{"formula": "NiCu3", "sg": "R-3m", "case": "+2% biaxial strain in the (0001) plane", "xc": "MEAM (force field)", "energy relative to the unstrained structure [meV atom⁻¹]": 8.017, "average in-plane stress (tensile positive) [GPa]": 5.218}
{"formula": "barium strontium titanium oxide Ba₂SrTi₃O₉", "sg": "Pmm2", "case": "+2% uniaxial strain along [010], other dimensions held", "xc": "rigid-ion Morse (force field)", "remark": "doubtful", "energy relative to the unstrained structure [meV atom⁻¹]": 3.389, "uniaxial stress σ (positive in tension) [GPa]": 4.200}